Calculated properties

orthorhombic Mn3As in Cmcm, No. 63 by DFT-r2SCAN -> formation energy -0.3 eV per atom
orthorhombic CuCdVO4 in Cmcm, No. 63 by r2SCAN+rVV10 -> formation energy -1.8 eV per atom
Ta5Nb3 in P4/mmm by DFT-r2SCAN -> formation energy 0.0 eV per atom
RhPdPb4 in I422 by DFT-PBEsol -> formation energy -0.1 eV per atom